Simulation summary

r2SCAN+rVV10 with HSE06 band edges predicts that Fm-3m Ag(100) on Fd-3m ZnGa2O4(100) (remark: this method failed a lab check: a barrier's change between two metals on one substrate) has a barrier height Φ_Bn of 0.305 eV and a barrier height Φ_Bp of 4.11 eV.
r2SCAN+rVV10 with HSE06 band edges gives LaSF(001) with an Ir(100) overlayer (remark: this method failed a lab check: a barrier's change between two metals on one substrate) a barrier height Φ_Bn of -0.0163 eV and a barrier height Φ_Bp of 2.37 eV.
r2SCAN+rVV10 with HSE06 band edges gives 1L PtTe2 contacted by Sb(0001) (remark: this method failed a lab check: a barrier's change between two contacts, against spectra) a barrier height Φ_Bn of 0.412 eV and a barrier height Φ_Bp of 0.239 eV.
r2SCAN with HSE06 band edges predicts that a Sc contact on ZnS(110) (remark: this method failed a lab check: a barrier's change between two contacts on one III–V crystal; this method failed a lab check: a barrier's change between two nitrides or other such compounds on Si or Ge) has a barrier height Φ_Bn of 0.940 eV and a barrier height Φ_Bp of 2.42 eV.
r2SCAN+rVV10 with HSE06 band edges gives Cmcm TiSi2(010) on I-42d SiO2(110) (remark: this method failed a lab check: a barrier's change between two metals on one substrate) a barrier height Φ_Bn of 2.53 eV and a barrier height Φ_Bp of 5.30 eV.
r2SCAN+rVV10 with HSE06 band edges predicts that P-3m1 ZrTe2(0001) on Fm-3m HgF2(111), fit 2 (remark: this method failed a lab check: a barrier's change between two metals on one substrate) has a barrier height Φ_Bn of 0.105 eV and a barrier height Φ_Bp of 2.38 eV.
r2SCAN with hybrid band edges predicts that amorphous AlSmO3 on GaN (remark: a learned potential made the glass; this method failed a lab check: barrier for electrons; 4f levels left out) has a conduction band offset (barrier for electrons) of 1.91 eV.
r2SCAN+rVV10 with HSE06 band edges predicts that hexagonal CdS(10-10) with a LaBi(100) overlayer (remark: this method failed a lab check: a barrier's change between two metals on one substrate) has a barrier height Φ_Bn of 0.207 eV and a barrier height Φ_Bp of 1.98 eV.
r2SCAN+rVV10 with HSE06 band edges gives Na2Te(110) with a 1T'-MoTe2(001) overlayer (remark: this method failed a lab check: a barrier's change between two metals on one substrate) a barrier height Φ_Bn of 1.96 eV and a barrier height Φ_Bp of 0.758 eV.
r2SCAN+rVV10 with HSE06 band edges gives YPO4(100) with a Mo(110) overlayer, fit 2 (remark: this method failed a lab check: a barrier's change between two metals on one substrate) a barrier height Φ_Bn of 3.28 eV and a barrier height Φ_Bp of 4.59 eV.
r2SCAN+rVV10 with HSE06 band edges predicts that ZnSiN2(010) with a Sb(0001) overlayer (remark: this method failed a lab check: a barrier's change between two metals on one substrate) has a barrier height Φ_Bn of 2.54 eV and a barrier height Φ_Bp of 2.34 eV.
r2SCAN with HSE06 band edges gives a Ni2Ge contact on InGaAs2(110) (remark: this method failed a lab check: a barrier's change between two contacts on one III–V crystal; this method failed a lab check: a barrier's change between two nitrides or other such compounds on Si or Ge) a barrier height Φ_Bn of -0.179 eV and a barrier height Φ_Bp of 0.698 eV.
r2SCAN+rVV10 with HSE06 band edges gives 1L antimonene contacted by HfSiS (remark: this method failed a lab check: a barrier's change between two contacts, against spectra) a barrier height Φ_Bn of 1.19 eV and a barrier height Φ_Bp of 0.279 eV.
r2SCAN+rVV10 with HSE06 band edges predicts that SrHfO3(001) with a Nb2AlC(0001) overlayer (remark: this method failed a lab check: a barrier's change between two metals on one substrate) has a barrier height Φ_Bn of 1.26 eV and a barrier height Φ_Bp of 4.48 eV.
r2SCAN+rVV10 with HSE06 band edges gives Fm-3m ZrB12(100) on Fm-3m SrO(100) (remark: this method failed a lab check: a barrier's change between two metals on one substrate) a barrier height Φ_Bn of 0.791 eV and a barrier height Φ_Bp of 3.98 eV.
r2SCAN with hybrid band edges gives amorphous Al0.5Si0.5O0.7N0.7 on top of 4H-SiC (remark: a learned potential made the glass; this method failed a lab check: barrier for electrons) a conduction band offset (barrier for electrons) of 1.44 eV.
r2SCAN+rVV10 with HSE06 band edges gives P63/mmc V2AlC(0001) on P63/mmc MoTe2(0001) (remark: this method failed a lab check: a barrier's change between two metals on one substrate) a barrier height Φ_Bn of 0.398 eV and a barrier height Φ_Bp of 0.811 eV.
r2SCAN+rVV10 with HSE06 band edges predicts that MgBr2(0001) with a LaZn5(10-10) overlayer (remark: this method failed a lab check: a barrier's change between two metals on one substrate) has a barrier height Φ_Bn of 1.17 eV and a barrier height Φ_Bp of 4.29 eV.
r2SCAN+rVV10 with HSE06 band edges gives SiC2N4(100) with a Fe(100) overlayer (remark: this method failed a lab check: a barrier's change between two metals on one substrate) a barrier height Φ_Bn of 2.89 eV and a barrier height Φ_Bp of 2.67 eV.
r2SCAN+rVV10 with HSE06 band edges predicts that the W(110)–Y2SiO5(001) (X2 oxyorthosilicate structure) interface has a barrier height Φ_Bn of 2.98 eV.
r2SCAN+rVV10 with HSE06 band edges predicts that CuInO2(01-12) with a SrTl(100) overlayer (remark: this method failed a lab check: a barrier's change between two metals on one substrate) has a barrier height Φ_Bn of -0.00728 eV and a barrier height Φ_Bp of 1.69 eV.
r2SCAN+rVV10 with HSE06 band edges gives SrTiO3(100) with an Ir(100) overlayer (remark: this method failed a lab check: a barrier's change between two metals on one substrate) a barrier height Φ_Bn of 0.602 eV and a barrier height Φ_Bp of 2.73 eV.
r2SCAN with HSE06 band edges gives Ag on InAs(001) (remark: this method failed a lab check: a barrier's change between two contacts on one III–V crystal; this method failed a lab check: a barrier's change between two nitrides or other such compounds on Si or Ge) a barrier height Φ_Bn of -0.361 eV and a barrier height Φ_Bp of 0.610 eV.
r2SCAN with HSE06 band edges predicts that a Sb contact on BeTe(110) (remark: this method failed a lab check: a barrier's change between two contacts on one III–V crystal; this method failed a lab check: a barrier's change between two nitrides or other such compounds on Si or Ge) has a barrier height Φ_Bn of 1.73 eV and a barrier height Φ_Bp of 0.677 eV.